crystal & space group & system & measured & method & result \\
\hline
zinc-blende InSb & F-43m & under 4 GPa pressure & InSb (sphalerite, F-43m) at ambient pressure: band gap = 0.18 eV (at Γ) & B3LYP & computed E_gap 0.84 eV \\
zinc-blende CdS & - & - & CdS (P63mc): size of the birefringence = 0.018 (single crystal, at 650 nm) & PBE+D4 & ne − no 0.000 \\